Relaxed structures from a DFT study of NH2 adsorbed on bare tetragonal W2N(001), of the β-Mo2N type

They can include metastable forms and reference structures, such as a clean host or a free molecule. Learned potentials proposed many of the starting structures, and made any amorphous part.

A slab (H2N33W64), relaxed in r2SCAN+rVV10 with the first 48 atoms held:
99
Lattice="12.1025 0 0 0 12.1025 0 0 0 23" pbc="T T F"
W 3.026 0 5
W 9.077 0 5
W 0 3.026 5
W 6.051 3.026 5
W 3.026 6.051 5
W 9.077 6.051 5
W 0 9.077 5
W 6.051 9.077 5
N 4.538 1.513 5.143
N 10.59 1.513 5.143
N 1.513 4.538 5.143
N 7.564 4.538 5.143
N 4.538 7.564 5.143
N 10.59 7.564 5.143
N 1.513 10.59 5.143
N 7.564 10.59 5.143
W 0 0 5.286
W 6.051 0 5.286
W 3.026 3.026 5.286
W 9.077 3.026 5.286
W 0 6.051 5.286
W 6.051 6.051 5.286
W 3.026 9.077 5.286
W 9.077 9.077 5.286
W 1.513 1.513 6.96
W 7.564 1.513 6.96
W 4.538 4.538 6.96
W 10.59 4.538 6.96
W 1.513 7.564 6.96
W 7.564 7.564 6.96
W 4.538 10.59 6.96
W 10.59 10.59 6.96
N 3.026 0 7.103
N 9.077 0 7.103
N 0 3.026 7.103
N 6.051 3.026 7.103
N 3.026 6.051 7.103
N 9.077 6.051 7.103
N 0 9.077 7.103
N 6.051 9.077 7.103
W 4.538 1.513 7.246
W 10.59 1.513 7.246
W 1.513 4.538 7.246
W 7.564 4.538 7.246
W 4.538 7.564 7.246
W 10.59 7.564 7.246
W 1.513 10.59 7.246
W 7.564 10.59 7.246
W 6.039 6.039 9.017
W 0.005 0.003 9.137
N 1.52 1.528 9.081
N 7.56 1.509 9.073
W 9.094 3.018 9.141
N 10.592 4.538 9.072
N 4.538 4.556 9.064
W 0.001 6.049 9.132
N 1.504 7.563 9.079
N 7.555 7.552 9.091
N 4.531 10.585 9.073
N 10.587 10.587 9.085
W 6.052 12.099 9.132
W 3.032 3.042 9.156
W 9.073 9.049 9.172
W 3.025 9.063 9.158
W 9.084 0.013 9.337
W 6.047 3.025 9.328
W 12.1 3.027 9.35
W 2.994 6.023 9.342
W 9.078 6.073 9.35
W 6.045 9.086 9.34
W 3.009 12.095 9.336
W 12.1 9.082 9.353
W 4.555 1.497 10.975
W 10.598 1.5 10.985
W 7.545 4.518 10.955
W 1.496 4.562 10.993
W 4.674 7.578 11.015
W 10.6 7.55 10.998
W 1.51 10.602 10.988
W 7.565 10.642 10.966
W 1.505 1.503 11.085
W 7.558 1.563 11.076
W 4.454 4.438 11.078
W 10.546 4.55 11.08
N 6.074 5.963 11.099
W 1.559 7.597 11.086
W 7.563 7.707 11.145
W 4.491 10.616 11.075
W 10.571 10.606 11.088
N 6.059 0.008 11.34
N 0.007 6.061 11.336
N 2.978 2.977 11.392
N 9.101 3.011 11.361
N 3.037 9.093 11.38
N 9.114 9.115 11.407
N 12.099 12.094 11.362
N 6.066 7.879 12.737
H 5.999 8.744 13.264
H 6.061 7.103 13.393

A slab (H2N33W64), relaxed in rev-vdW-DF2 with the first 48 atoms held:
99
Lattice="12.1522 0 0 0 12.1522 0 0 0 23.0943" pbc="T T F"
W 3.038 0 5.02
W 9.114 0 5.02
W 0 3.038 5.02
W 6.076 3.038 5.02
W 3.038 6.076 5.02
W 9.114 6.076 5.02
W 0 9.114 5.02
W 6.076 9.114 5.02
N 4.557 1.519 5.164
N 10.633 1.519 5.164
N 1.519 4.557 5.164
N 7.595 4.557 5.164
N 4.557 7.595 5.164
N 10.633 7.595 5.164
N 1.519 10.633 5.164
N 7.595 10.633 5.164
W 0 0 5.308
W 6.076 0 5.308
W 3.038 3.038 5.308
W 9.114 3.038 5.308
W 0 6.076 5.308
W 6.076 6.076 5.308
W 3.038 9.114 5.308
W 9.114 9.114 5.308
W 1.519 1.519 6.989
W 7.595 1.519 6.989
W 4.557 4.557 6.989
W 10.633 4.557 6.989
W 1.519 7.595 6.989
W 7.595 7.595 6.989
W 4.557 10.633 6.989
W 10.633 10.633 6.989
N 3.038 0 7.132
N 9.114 0 7.132
N 0 3.038 7.132
N 6.076 3.038 7.132
N 3.038 6.076 7.132
N 9.114 6.076 7.132
N 0 9.114 7.132
N 6.076 9.114 7.132
W 4.557 1.519 7.276
W 10.633 1.519 7.276
W 1.519 4.557 7.276
W 7.595 4.557 7.276
W 4.557 7.595 7.276
W 10.633 7.595 7.276
W 1.519 10.633 7.276
W 7.595 10.633 7.276
N 1.518 1.527 9.122
N 7.583 1.515 9.123
N 4.557 4.556 9.117
N 10.635 4.559 9.127
N 1.527 7.601 9.126
N 7.596 7.6 9.116
W 3.05 9.124 9.078
N 4.543 10.638 9.107
N 10.636 10.642 9.116
W 0.011 0.002 9.197
W 3.038 3.038 9.175
W 9.113 3.035 9.175
W 0.026 6.08 9.21
W 6.082 6.06 9.181
W 9.116 9.116 9.172
W 6.064 12.149 9.194
W 3.065 0.032 9.383
W 9.118 0.014 9.38
W 6.074 3.041 9.392
W 12.148 3.041 9.396
W 3.017 6.078 9.393
W 9.103 6.072 9.38
W 6.075 9.117 9.373
W 12.139 9.119 9.381
W 10.621 1.521 11.049
W 7.606 4.55 11.046
W 4.579 7.608 11.02
W 10.584 7.591 11.03
W 7.605 10.621 11.037
W 1.493 1.482 11.14
W 4.537 1.532 11.052
W 7.599 1.523 11.139
W 1.527 4.551 11.059
W 4.546 4.595 11.135
W 10.617 4.575 11.142
W 7.554 7.598 11.131
W 1.497 10.509 11.074
W 4.641 10.707 11.13
W 10.606 10.671 11.129
W 1.387 7.617 11.196
N 3.127 9.092 11.172
N 6.113 0.039 11.43
N 3.03 3.034 11.381
N 9.118 3.04 11.397
N 12.121 6.049 11.439
N 6.09 6.054 11.402
N 9.103 9.109 11.38
N 12.138 12.144 11.415
N 1.191 9.107 12.793
H 0.312 9.168 13.313
H 1.969 9.118 13.459

A slab (H2N33W64), relaxed in vdW-DF2 with the first 48 atoms held:
99
Lattice="12.4571 0 0 0 12.4571 0 0 0 23.6739" pbc="T T F"
W 3.115 0 5.146
W 9.343 0 5.146
W 0 3.115 5.146
W 6.228 3.115 5.146
W 3.115 6.228 5.146
W 9.343 6.228 5.146
W 0 9.343 5.146
W 6.228 9.343 5.146
N 4.671 1.557 5.294
N 10.9 1.557 5.294
N 1.557 4.671 5.294
N 7.786 4.671 5.294
N 4.671 7.786 5.294
N 10.9 7.786 5.294
N 1.557 10.9 5.294
N 7.786 10.9 5.294
W 0 0 5.441
W 6.228 0 5.441
W 3.115 3.115 5.441
W 9.343 3.115 5.441
W 0 6.228 5.441
W 6.228 6.228 5.441
W 3.115 9.343 5.441
W 9.343 9.343 5.441
W 1.557 1.557 7.164
W 7.786 1.557 7.164
W 4.671 4.671 7.164
W 10.9 4.671 7.164
W 1.557 7.786 7.164
W 7.786 7.786 7.164
W 4.671 10.9 7.164
W 10.9 10.9 7.164
N 3.115 0 7.311
N 9.343 0 7.311
N 0 3.115 7.311
N 6.228 3.115 7.311
N 3.115 6.228 7.311
N 9.343 6.228 7.311
N 0 9.343 7.311
N 6.228 9.343 7.311
W 4.671 1.557 7.458
W 10.9 1.557 7.458
W 1.557 4.671 7.458
W 7.786 4.671 7.458
W 4.671 7.786 7.458
W 10.9 7.786 7.458
W 1.557 10.9 7.458
W 7.786 10.9 7.458
W 3.127 9.368 9.224
W 3.117 3.121 9.338
W 9.351 9.354 9.343
W 6.224 0.003 9.418
W 12.455 0.014 9.425
N 1.571 1.574 9.365
N 7.774 1.554 9.362
W 9.341 3.106 9.362
N 4.671 4.671 9.36
N 10.899 4.658 9.365
W 0.015 6.206 9.433
W 6.247 6.197 9.412
N 1.579 7.792 9.408
N 7.797 7.796 9.355
N 4.645 10.892 9.354
N 10.911 10.904 9.357
W 9.358 0.021 9.672
W 3.179 0.058 9.678
W 6.226 3.119 9.686
W 12.447 3.097 9.693
W 3.06 6.208 9.691
W 9.323 6.218 9.665
W 0.009 9.348 9.677
W 6.259 9.376 9.654
W 10.833 1.608 11.346
W 7.843 4.623 11.338
W 10.802 7.837 11.311
W 4.663 7.855 11.274
W 7.847 10.831 11.33
W 1.451 1.401 11.444
W 7.747 1.524 11.441
W 4.583 1.617 11.355
W 1.632 4.619 11.352
W 10.923 4.738 11.441
W 4.728 4.797 11.44
W 7.666 7.718 11.429
N 3.225 9.336 11.37
W 1.597 10.707 11.359
W 10.941 10.993 11.434
W 4.849 11.057 11.44
W 1.345 7.705 11.516
N 3.104 3.108 11.584
N 9.344 3.123 11.645
N 9.332 9.329 11.59
N 6.302 0.068 11.769
N 6.245 6.207 11.75
N 12.405 6.174 11.77
N 12.407 12.444 11.765
N 1.287 9.251 13.118
H 0.435 9.357 13.666
H 2.076 9.239 13.764

A slab (H2N33W64), relaxed in RPBE with the first 48 atoms held:
99
Lattice="12.2417 0 0 0 12.2417 0 0 0 23.2645" pbc="T T F"
W 3.061 0 5.057
W 9.181 0 5.057
W 0 3.061 5.057
W 6.121 3.061 5.057
W 3.061 6.121 5.057
W 9.181 6.121 5.057
W 0 9.181 5.057
W 6.121 9.181 5.057
N 4.59 1.53 5.202
N 10.712 1.53 5.202
N 1.53 4.59 5.202
N 7.651 4.59 5.202
N 4.59 7.651 5.202
N 10.712 7.651 5.202
N 1.53 10.712 5.202
N 7.651 10.712 5.202
W 0 0 5.347
W 6.121 0 5.347
W 3.061 3.061 5.347
W 9.181 3.061 5.347
W 0 6.121 5.347
W 6.121 6.121 5.347
W 3.061 9.181 5.347
W 9.181 9.181 5.347
W 1.53 1.53 7.04
W 7.651 1.53 7.04
W 4.59 4.59 7.04
W 10.712 4.59 7.04
W 1.53 7.651 7.04
W 7.651 7.651 7.04
W 4.59 10.712 7.04
W 10.712 10.712 7.04
N 3.061 0 7.185
N 9.181 0 7.185
N 0 3.061 7.185
N 6.121 3.061 7.185
N 3.061 6.121 7.185
N 9.181 6.121 7.185
N 0 9.181 7.185
N 6.121 9.181 7.185
W 4.59 1.53 7.329
W 10.712 1.53 7.329
W 1.53 4.59 7.329
W 7.651 4.59 7.329
W 4.59 7.651 7.329
W 10.712 7.651 7.329
W 1.53 10.712 7.329
W 7.651 10.712 7.329
N 1.53 1.538 9.192
N 7.638 1.526 9.192
N 4.59 4.59 9.186
N 10.713 4.591 9.197
N 1.537 7.655 9.197
N 7.654 7.655 9.184
W 3.073 9.193 9.155
N 4.577 10.717 9.174
N 10.716 10.719 9.185
W 0.014 -0.001 9.277
W 3.061 3.06 9.256
W 9.179 3.056 9.256
W 0.028 6.123 9.289
W 6.129 6.103 9.259
W 9.184 9.182 9.252
W 6.109 12.24 9.268
W 6.121 9.185 9.444
W 3.087 0.032 9.458
W 9.188 0.017 9.453
W 6.118 3.064 9.466
W 12.236 3.063 9.47
W 3.036 6.123 9.47
W 9.168 6.115 9.453
W 12.234 9.191 9.458
W 4.566 1.548 11.129
W 10.696 1.536 11.126
W 1.542 4.578 11.137
W 7.663 4.582 11.123
W 4.612 7.668 11.095
W 10.654 7.652 11.102
W 7.669 10.694 11.111
W 1.499 1.494 11.218
W 7.655 1.534 11.216
W 4.58 4.632 11.212
W 10.697 4.614 11.219
W 7.603 7.653 11.206
W 1.515 10.571 11.162
W 4.687 10.795 11.205
W 10.689 10.761 11.206
W 1.385 7.666 11.278
N 3.16 9.16 11.268
N 6.162 0.043 11.534
N 3.054 3.056 11.493
N 9.185 3.066 11.507
N 6.135 6.098 11.511
N 12.207 6.089 11.547
N 9.172 9.176 11.488
N 12.226 12.239 11.523
N 1.205 9.157 12.909
H 0.33 9.221 13.428
H 1.976 9.163 13.581
